DFT results

interstitial H near the interfaces of HfO₂ on an interfacial SiO₂ layer on Si(001), 0.7 Å into the Si from interface 1, the upper (001) face of Si against SiO2, bonded to 2 Si at charge +1, bonded to 1 Si at charge -1; r2SCAN (remark: one site in one model; the same calculation in HSE06 missed its lab check); E(+1/-1) − EV, with EV of Si 0.66 eV